DFT results

[HSE] Pb2Cd3(SeO3)4I2 in P2/c: calculated E_g^dir = 4.02 eV, bandgap calculated with spin–orbit coupling (SOC) = 3.55 eV, calculated minimum vertical band gap in the presence of SOC = 3.55 eV
[r²SCAN+U] CsMnPuCl6 in P312: formation energy from the elements = -2.15 eV/atom
[r²SCAN] hexagonal Sc5Ge3S in #193: resistivity–mean free path product along the worst axis = 39.6 ×10⁻¹⁶ Ω m²
[r²SCAN] monoclinic Ir5RuB4 in #12: real part ε_1 of the complex permittivity for 633 nm light = -3.2, imaginary part of the dielectric function at 633 nm = 15
[r²SCAN] tetragonal PdGd2BaO5 in #127: Curie-Weiss temperature θ_CW = -11 K
[r²SCAN] orthorhombic Zn2AuLa in #38: per-atom electron population of the occupied La(5d) states = 2.8, occupied La 5d band centre relative to E_F = -2.43 eV, per-atom electron population of the occupied La(4f) states = 0.2, occupied La 4f band centre relative to E_F = -1.72 eV, per-atom electron population of the occupied Au(5d) states = 9.6, occupied Au 5d band centre relative to E_F = -4.87 eV
[r²SCAN + SOC] monoclinic C16H15NO5 in #4: r2SCAN E_g w/ SOC = 3.41 eV
[r²SCAN+rVV10] triclinic C16H10BrNO2 in #2: m* of holes at 9° from the normal to (100) = 5.7 m0, hole mass m_h at 18° off the b-axis = 15 m0, effective hole mass along a direction tilted 18° from the normal to the a–b plane = 40 m0
[r²SCAN] monoclinic Pt3Ni8W in #6: mean atoms-in-molecules (AIM) charge on W = 0.90 e, mean atoms-in-molecules (AIM) charge on Ni = 0.11 e, mean atoms-in-molecules (AIM) charge on Pt = -0.60 e
[r²SCAN] orthorhombic Cu4IrLa in #65: shear elastic modulus = 56.3 GPa, Young's modulus (Y) = 148 GPa, negative ratio of transverse to axial strain = 0.32, ρ = 10.4 g/cm^3, inverse volume compressibility = 136 GPa, universal elastic anisotropy index = 0.28
[r²SCAN+U] triclinic SrZnFeP2O8 in #2: pressure derivative of the band gap = 10.1 meV/GPa, calculated V(dE_g/dV) = -0.87 eV, calculated direct band gap deformation potential ∂E_g,dir/∂ln V = -0.91 eV, normalized volume derivative of the magnetic moment, (V/M)(dM/dV) = 0.01, inverse volume compressibility = 86.3 GPa
[r²SCAN] Pt3Zn in I4/mmm: orbital-resolved DOS at E_F for Pt 5d (eV⁻¹ per Pt atom) = 0.82, orbital-resolved DOS at E_F for Zn 3d (eV⁻¹ per Zn atom) = 0.009
[r²SCAN+rVV10] monoclinic C11H16O6 in #4: formation energy from the elements = -0.43 eV/atom
[r²SCAN] tetragonal GaZnPdNi in #99: mean atoms-in-molecules (AIM) charge on Ni = -0.30 e, mean atoms-in-molecules (AIM) charge on Pd = -0.52 e, mean atoms-in-molecules (AIM) charge on Zn = 0.35 e, mean atoms-in-molecules (AIM) charge on Ga = 0.47 e
[r²SCAN] LiCuRuF6 in Pc: electron effective mass at 23° from [101] = 5.6 m0, m_e*[010] = 19 m0, electron effective mass at 22° from [10−1] = 20 m0
[r²SCAN+rVV10] MgHgTe2 in R3m: mean Bader atomic volume of magnesium = 7.7 Å³, mean Bader atomic volume of mercury = 29.7 Å³, mean Bader atomic volume of tellurium = 49.4 Å³
[r²SCAN+rVV10] orthorhombic Sn4SrTe5 in #71: formation energy from the elements = -0.61 eV/atom
[r²SCAN] orthorhombic Co3Y2Ge5 in #72: normalized volume derivative of the magnetic moment, (V/M)(dM/dV) = 2.27, inverse volume compressibility = 124 GPa
[r²SCAN] orthorhombic FeTeSe in #31: volume per atom = 22.4 Å^3/atom
[r²SCAN] hexagonal SnPt2Er in #194: unscreened Drude plasma energy = 4.85 eV, lowest bare plasma energy over all polarisations = 3.21 eV, lowest plasmon frequency = 13.71 eV, localized surface plasmon resonance quality factor −ε_1/ε_2 at 633 nm = 0.33, solar absorptance at zero transmittance = 43 %, light transmittance τ_v of a 10 nm layer = 43 %
[r²SCAN] tetragonal Mg3Y2Sr in #123: volume per atom = 30.5 Å^3/atom
[r²SCAN] monoclinic TlNa5S4 in #11: per-atom electron population of the occupied Tl(6s) states = 1.2, DOS-weighted average of E − E_VBM over occupied Tl 6s states = -6.07 eV, per-atom electron population of the occupied Tl(6p) states = 1.6, per-atom electron population of the occupied S(3p) states = 5.1, DOS-weighted average of E − E_VBM over occupied S 3p states = -1.14 eV
[r²SCAN] monoclinic HgS2O7 in #14: VB1–VB2 splitting = 0.00 eV
[r²SCAN] tetragonal AuAgCaSi2 in #119: N(E_F) = 0.26 per eV per atom
[r²SCAN+rVV10] monoclinic Bi6IrRu in #12: resistivity–mean free path product along the worst axis = 28.8 ×10⁻¹⁶ Ω m²
[HSE] orthorhombic UPO4F2 in #59: highest U on-site moment magnitude within atom-centered spheres = 0.84 Bohr magnetons
[r²SCAN shifted to the HSE06 gap] orthorhombic LiZn(CO3)(OH) in #31: refractive index extrapolated to infinite wavelength = 1.58, clamped-ion dielectric permittivity ε(∞) = 2.49, index of refraction at 589 nm = 1.59, long-wavelength birefringence = 0.136, optical anisotropy Δn (589 nm) = 0.142, Abbe value = 65
[r²SCAN] V5Ru4Ir in P4/mmm: mean atoms-in-molecules (AIM) charge on V = 1.13 e, mean atoms-in-molecules (AIM) charge on Ru = -1.10 e, mean atoms-in-molecules (AIM) charge on Ir = -1.27 e
[r²SCAN+rVV10] triclinic C8H20S2Si2 in #2: VB1–VB2 splitting = 0.00 eV
[HSE] monoclinic Ta2TiMg2O8 in #15: highest Ti on-site moment magnitude within atom-centered spheres = 1.30 Bohr magnetons
[r²SCAN+rVV10] rhombohedral ZnK2Rb2Sb2 in #166: single-crystal elastic constant C11 = 24.2 GPa, single-crystal elastic constant C12 = 8.7 GPa, single-crystal elastic constant C13 = 5.4 GPa, single-crystal elastic constant C33 = 35.9 GPa, single-crystal elastic constant C44 = 3.4 GPa, single-crystal elastic constant C14 = 0.7 GPa
[r²SCAN] rhombohedral Sn4PtNi2 in #166: Ni–Sn nearest-neighbor distance = 2.58 Å, Ni–Pt nearest-neighbor distance = 2.64 Å